Calculated properties

Formula; Space group; Case; Functional; Remark; Result; lab value
AuNi3SbSn2; P1; -; HISS; -; density of states within about 0.4 eV of the Fermi level 0.304 states/eV per atom; -
L12-ordered CoPt3; -; -; DFT (LDA); -; "density of states within about 0.4 eV of the Fermi level 1.383 states/eV per atom; spin polarisation near the Fermi level -41.47 %; largest spin moment on one atom 1.818 μB"; ordered moment = 1.64 μB (Cu3Au type, for Co, atomically ordered)
HfMgPdPt (110); F-43m; 6.8-Å-thick slab; HISS; doubtful: it includes the strain energy of another functional's geometry; surface energy 1.5 J/m²; -
Au4InSn2; Pbam; point defect Hg_In, 1 of 4 replaced; r2SCAN+rVV10; doubtful; density of states within about 0.4 eV of the Fermi level 0.285 states/eV per atom; -
IrSnU; P-62m; point defect Fe_Ir (next to 6 Sn and 3 U), x_Fe = 11.1%; DFT-r2SCAN; doubtful; "density of states within about 0.4 eV of the Fermi level 0.835 states/eV per atom; spin polarisation near the Fermi level 67.49 %; largest spin moment on one atom 2.225 μB"; -
La2MgO6V (11-20); R-3; 8.3-Å-thick slab; DFT-HSE06; -; calculated band gap 2.6 eV; -
N3ScTi2 (010); Immm; 6.4-Å-thick slab; DFT-PBEsol; -; work function 2.8 eV; -
AuCoF6; P-1; -; rVV10; -; energy of formation -1.5 eV per atom; -
HfSn2Se6; R-3; sheet, 2 layers; HISS; doubtful: this k-mesh is coarse for a metal; electron affinity 5.6 eV; -
chalcopyrite As2GeMg; -; point defect P_Ge, 1 of 8 replaced; DFT-HSE06; doubtful: it includes the strain energy of another functional's geometry; substitution energy 1.6 eV; -
CHfRuW; P-6m2; point defect W_i⁰, 32-site supercell, all Δμ = 0 relative to the elemental phases; DFT-PBEsol; -; defect formation energy 2.2 eV; -
Cl6Li2RbY (11-20); R-3; 9.7-Å-thick slab; DFT-HSE06; -; surface energy 0.2 J/m²; -